Ni [R-3m], neutral Ni interstitial, 27-atom cell | r2SCAN | electronic density of states near the Fermi level (within about 0.4 eV): 1.286 states/eV per atom | spin polarisation in the vicinity of the Fermi level: -73.97 % | total magnetization of the cell: 18.57 μB | maximum site-projected spin moment: 0.772 μB
Sr3Cu2Fe2As4 [P-3m1] | r2SCAN | electronic density of states near the Fermi level (within about 0.4 eV): 0.365 states/eV per atom | spin polarisation in the vicinity of the Fermi level: -23.53 % | maximum site-projected spin moment: 3.259 μB
titanium tin platinum selenide (TiSn2PtSe8) [P2/m, #10], neutral Pt-on-Se antisite defect (next to 2 Sn and 1 Ti), cell size N_atoms = 24 | rev-vdW-DF2 | electronic density of states near the Fermi level (within about 0.4 eV): 0.259 states/eV per atom
Ge6SnSi3C6 [Pm, #6] | r2SCAN | heat of formation: 0.38 eV per atom
cadmium mercury zinc telluride (CdHg2ZnTe4) [P-42m, #111], neutral Cd vacancy, 32-atom supercell, elemental reference states | PBEsol+D3(BJ) (remark: doubtful: it includes the strain energy of another functional's geometry) | formation energy: 1.95 eV
Mg4ZnIn5 [P-1] | r2SCAN | heat of formation: -0.08 eV per atom
GeSi7 [Pmn2_1, #31], neutral native Si interstitial, 32-atom simulation cell, Si-rich chemical potentials | PBEsol | formation energy: 3.13 eV
CaWO4 [C2/c], Lu substituting for Ca, 1 in 4 | optB88-vdW | total magnetization of the cell: 1 μB
yttrium nickel boride (Y2Ni6B) [Fm-3m, #225], (111) surface, d_slab = 4.5 Å | r2SCAN+rVV10 | surface energy: 1.64 J/m²
wurtzite indium bismuthide(11-20) surface, d_slab = 7.1 Å | WC (remark: doubtful: it includes the strain energy of another functional's geometry) | surface energy: 0.31 J/m²
Cu2GeS3 (copper germanium sulfide) [Imm2, #44], substitutional Ag impurity at the Ge site, 1 out of 5 | PBEsol | electronic density of states near the Fermi level (within about 0.4 eV): 0.326 states/eV per atom
indium gallium aluminum antimonide (In4GaAl3Sb8) [R3m, #160], neutral Sb vacancy (next to 1 Ga and 3 In), 32-atom supercell, elemental reference states | HSE06 (remark: doubtful: it includes the strain energy of another functional's geometry) | formation energy: 2.61 eV
intermetallic Y2Cu7Al [P-4m2, #115], neutral Cu vacancy (site 2 of 5), cell size N_atoms = 40 | LDA | electronic density of states near the Fermi level (within about 0.4 eV): 0.524 states/eV per atom
calcium palladium phosphide (CaPd4P2) [P4_2/mnm, #136] | N12 | electronic density of states near the Fermi level (within about 0.4 eV): 0.513 states/eV per atom
monoclinic Ba2CoSi2O7, neutral Ba vacancy, 24-atom supercell, elemental reference states | rev-vdW-DF2 (remark: doubtful: it includes the strain energy of another functional's geometry) | formation energy: 7.28 eV
scandium indium aluminum nitride (Sc5In2AlN8) [C222, #21], substitutional O impurity at the N site (next to 1 Al, 1 In and 4 Sc), 1 out of 16 | r2SCAN+rVV10 | ΔE_sub: -2.30 eV